{"compound": "OH-terminated amorphous HfO2 (6.7 OH nm⁻²)", "system": "reaction MoO2Cl2 → MoO2Cl* + Cl* at a full inhibitor layer of acetylacetone (enol) (bound by Hacac + OH* → C5H7O2* + H2O; 3.3 per nm²), 1.19 nm² supercell, gas pressure 10 Pa", "method": "transition-state theory on rev-vdW-DF2//r2SCAN+rVV10", "remark": "not checked against measurements; from a constrained structure, not a true saddle; one patch of a glass that a learned potential made; the top may be a constrained point on the way into the layer; with estimated vibrations", "log10 of the rate constant from the adsorbed state in s⁻¹ at 400 °C": 4.2}
{"compound": "Ti3SiC2", "space_group": "P63/mmc", "system": "averaged over orientations, single crystal with fully diffuse surfaces", "method": "RPBE + a Boltzmann size-effect model", "remark": "not checked against measurements; its bulk resistivity comes from a calculation that missed its lab check", "295 K resistivity of a 5 nm-thick film [micro-ohm cm]": 35.2, "295 K resistivity of a 10 nm-thick film [micro-ohm cm]": 27.2, "295 K resistivity of a 20 nm-thick film [micro-ohm cm]": 23.1, "295 K resistivity of a 50 nm-thick film [micro-ohm cm]": 20.7}
{"compound": "RuOF3 adsorbed on Ru(0001)", "method": "rev-vdW-DF2", "remark": "this method missed its lab check", "surface binding energy of the adsorbate, Eb (negative if bound) [eV]": -4.55, "energy of formation from Ru(s), HF(g), H2O(g) and H2(g) [eV]": 0.09}
{"compound": "CH3CH(OH)CH2NCH2 adsorbed on Ni-terminated δ-Ni2Si(100) (axes b < a < c)", "method": "RPBE//rev-vdW-DF2", "remark": "the same calculation in rev-vdW-DF2 missed its lab check on binding energies", "adsorption free energy in the harmonic approximation at 200 °C and 10 Pa [eV]": 0.67, "adsorption free energy in the harmonic approximation at 300 °C and 10 Pa [eV]": 0.95, "adsorption free energy in the harmonic approximation at 400 °C and 10 Pa [eV]": 1.22}
{"compound": "gas-phase dissociation SnCl3(StBu) → SnCl3 + StBu", "method": "PBE0-D3(BJ)//ωB97X-D3(BJ)", "remark": "not checked against measurements", "BDE(0 K) [eV]": 2.79}
{"compound": "pristine (110) facet of InP", "system": "reaction AsH3(g) → AsH2* + H* (dissociative adsorption; AsH2 goes to the In atom and H to the P atom) at two bonded surface atoms (bare In and bare P), simulation cell of area 1.47 nm²", "method": "r2SCAN+rVV10", "remark": "its k-points omit Γ, so the gap may be too wide", "theoretical band gap of the thin slab before the reaction step (surface states included) [eV]": 1.96, "theoretical energy gap of the thin slab including surface states at the reaction's saddle point [eV]": 2.01, "theoretical HOMO–LUMO gap of the thin slab with adsorbed reaction products (including surface states) [eV]": 1.99}
{"compound": "OH-terminated amorphous SiO2 (4.1 OH nm⁻²)", "system": "reaction [C2H3O2]* + Mo(PhEt)2 → [C2H3O2]Mo(PhEt)* + PhEt (Mo(PhEt)2 = bis(ethylbenzene)molybdenum) at a full inhibitor layer of acetic acid (bound by AcOH + OH* → C2H3O2* + H2O; 3.4 per nm²), less one molecule per cell,, 1.45 nm² supercell, gas pressure 10 Pa", "method": "transition-state theory on HSE06-D3(BJ)//r2SCAN+rVV10", "remark": "not checked against measurements; a structure isn't fully relaxed; from a constrained structure, not a true saddle; one patch of a glass that a learned potential made; the constraint may raise the top; the products lie above the transition state; the slab has a lower form; with estimated vibrations", "Ea(from adsorbed state, 250 °C) in the Arrhenius rate law [eV]": 1.82, "log10 of the rate constant from the adsorbed state in s⁻¹ at 250 °C": -4.8}
{"compound": "gas-phase reaction SbEt3 + HF → SbEt2F + C2H6", "method": "ωB97M(2)//PBE0-D3(BJ)", "remark": "not checked against measurements", "reaction enthalpy at 298 K [kJ mol⁻¹]": -79.9}
{"compound": "cubic molybdenum (Mo)", "space_group": "Im-3m, #229", "system": "ruthenium diffusion via vacancies, on the Mo sublattice, in a pair with one Mo vacancy", "method": "optB86b-vdW on r2SCAN geometries", "remark": "the same calculation in r2SCAN missed its lab check on differences between solutes", "activation energy for diffusion including vacancy formation, thermal equilibrium vacancies [eV]": 3.61, "Ea for diffusion at constant cv [eV]": 0.72}
{"compound": "reaction Ti(CH3CH(CH2)CH3)(CH3)Cl2* + H* → Ti(CH3)Cl2* + CH3CH(CH3)CH3* on Al-terminated γ-TiAl(110)", "method": "rev-vdW-DF2", "remark": "a much lower path may exist", "d(Ti–C) at the transition state for the bond being cleaved [angstrom]": 2.35, "r(C···H) of the newly forming bond in the transition structure [angstrom]": 1.66, "magnitude of the TS imaginary frequency with the slab atoms held fixed [1/cm]": 640, "net charge on the adsorbate at the saddle point (Bader partitioning) [e]": -1.70, "ZPE difference between transition state and initial state [eV]": -0.04}
{"compound": "the gas-phase reaction Co(iPr-amd)2 → Co(iPr-amd)(CH3) + CH3CH(CH3)NCNCH(CH3)CH3", "system": "iPr-amd: N,N'-diisopropylacetamidinate", "method": "transition-state theory on PBE0-D3(BJ) with Lindemann falloff", "remark": "the same calculation in ωB97M-V missed its lab check on main-group rates; the saddle lies below the separated products; a bond opens before this saddle, over an unknown barrier", "common logarithm of an upper bound to k in s⁻¹ at 300 °C, N2 bath gas at 100 Pa": -7.7}
{"compound": "3C-silicon carbide", "space_group": "F-43m, #216", "system": "platinum replacing carbon, charge state +1, 1 unpaired electron, free-carrier scattering neglected, defect concentration 1 × 10²⁰ cm⁻³", "method": "r2SCAN + T-matrix and Boltzmann transport", "remark": "this method missed its lab check on dopants that give free carriers; the defect's scattering is probably a little low; leaves out scattering by the defect's spin or reorientation", "relative lowering of the 300 K lattice thermal conductivity [%]": 70, "Δ(1/κ) at 300 K [m K/kW]": 4.5}
{"compound": "gas-phase dissociation Se(OH)(OEt) → Se(OH) + OEt", "method": "ωB97M-V//ωB97X-D3(BJ)", "remark": "not checked against measurements; a structure keeps a stray imaginary mode", "BDE(0 K) [eV]": 2.35}
{"compound": "amorphous InGaZnO4 of low density (5.53 g/cm³)", "system": "Zn atom (bonded to 3 O; 3.27 Å from the defect) at an O vacancy (charge 0; the missing O was bonded to 1 Ga and 3 Zn; nearest metals Zn at 1.7 Å, Ga at 1.8 Å, Zn at 2.2 Å, Zn at 3.3 Å and Zn at 3.5 Å)", "method": "HSE06 on r2SCAN geometries", "remark": "such values missed their lab check; a learned potential made the glass", "⁶⁷Zn quadrupole coupling constant (C_Q) [MHz]": 50.4}
{"compound": "amorphous Al2O3 with 7.2 F per nm²", "system": "Al atom (bonded to 2 C, and to F of the surface) of intact adsorbed AlMe3, coverage 0.90 per nm²", "method": "PBEsol ΔSCF on r2SCAN+rVV10 geometries", "remark": "not checked against measurements; one small patch, and a learned potential made the glass; the surface is metastable, as it has a lower form; partly dissociated, with a bond stretched by over 18%; at best metastable, as a reacted form is lower; a bond of the surface opens", "Al 2p3/2 chemical shift referenced to Al bonded to 3 C in trimethylaluminum (TMA) vapor [eV]": 1.19}
{"compound": "an isolated pair of neutral C and Br atoms", "system": "lowest electronic state found, relative to the separate atoms", "method": "scalar-relativistic PBE0", "remark": "not checked against measurements", "pair interaction energy at an interatomic distance of 0.9 Å [eV]": 63.08, "pair interaction energy at an interatomic distance of 1 Å [eV]": 36.89, "pair interaction energy at an interatomic distance of 1.1 Å [eV]": 20.34, "pair interaction energy at an interatomic distance of 1.2 Å [eV]": 10.11, "pair interaction energy at an interatomic distance of 1.3 Å [eV]": 3.899, "pair interaction energy at an interatomic distance of 1.4 Å [eV]": 0.215}
{"compound": "1,3-diisopropyltriazene adsorbed on bare Cu(111)", "system": "coverage 0.67 per nm², intact", "method": "r2SCAN+rVV10", "sum of the net atomic Bader charges over the adsorbate [e]": 0.03, "ΔΦ [eV]": -0.88}
{"compound": "near-interfacial V_O defect with one F atom added, a-Al2O3 on a-InGaZn4O7", "system": "0.1 angstroms inside the Al2O3 (amorphous) from interface 1", "method": "HISS", "remark": "one site in one model; not checked against measurements", "F binding energy at fixed charge state q = +1 (free-atom reference, positive = bound) [eV]": 6.82, "binding energy Eb referenced to an isolated F atom, positive for a bound state, for the Fermi level at the conduction band minimum of amorphous InGaZn4O7 [eV]": 6.27}
{"compound": "hydrogen transfer from adsorbed CH3 to the Si-terminated TiSi(210) surface (b < c < a setting) to form adsorbed CH2", "method": "rev-vdW-DF2", "d(C–H) at the transition state for the bond being cleaved [angstrom]": 1.71, "magnitude of the TS imaginary frequency with the slab atoms held fixed [1/cm]": 1051, "net charge on the adsorbate at the saddle point (Bader partitioning) [e]": -1.11, "ZPE difference between transition state and initial state [eV]": -0.17}
{"compound": "Se-decorated O vacancy near the interface of amorphous SiO2 on amorphous InGaZnO4 (interface model 2)", "system": "1.2 angstroms inside the InGaZnO4 (amorphous) from interface 1", "method": "HISS", "remark": "one site in one model; shallow levels aren't counted; its depth differs with its charge", "q(EF = E_VBM), a-InGaZnO4 [e]": 2, "charge state of lowest formation energy at the conduction band minimum of amorphous InGaZnO4 [e]": 0.00}
{"compound": "MnP-type rhodium monoarsenide", "system": "r²SCAN meta-GGA geometry, axes labelled c, a, b from longest to shortest", "method": "r2SCAN with spin–orbit coupling + Boltzmann transport with a constant mean free path", "remark": "the same calculation in r2SCAN missed its lab check; the mean Hall coefficient's sign depends on the scattering that is assumed", "ordinary low-field Hall coefficient RH for B ∥ a at 295 K (negative for electrons) [×10⁻¹⁰ m³/C]": 0.336, "weak-field ordinary Hall coefficient at 295 K with the magnetic field along the b axis [×10⁻¹⁰ m³/C]": -2.32, "low-field ordinary Hall coefficient RH at 295 K for B ∥ c [×10⁻¹⁰ m³/C]": -3.13, "295 K ordinary Hall coeff. (low field, avg. over directions, − for electrons, + for holes) [×10⁻¹⁰ m³/C]": -1.70}
{"compound": "YPb2", "space_group": "Cmcm", "system": "r2SCAN structure, axes c < a < b", "method": "r2SCAN + Boltzmann transport with a constant mean free path", "remark": "this method missed its lab check; the bands' parts of the mean Hall coefficient nearly cancel, so unequal scattering could change even its sign", "nH(295 K) from the magnitude of the mean Hall coefficient [×10²² cm⁻³]": 21.1, "Hall mobility μH at 295 K per nanometer of mean free path [cm² V⁻¹ s⁻¹]": 0.194}
{"compound": "the Σ39 (752)[-111] symmetric tilt grain boundary in CsCl-type IrAl", "method": "r²SCAN", "remark": "not checked against measurements", "γGB [J/m^2]": 1.467, "area-normalised excess volume [angstrom]": 0.42}
{"compound": "the gas-phase reaction CF3CHO → CF2CO + HF", "method": "r2SCAN+rVV10//PBE0-D3(BJ)", "remark": "not checked against measurements", "reaction enthalpy at 298 K [kJ mol⁻¹]": 198.6}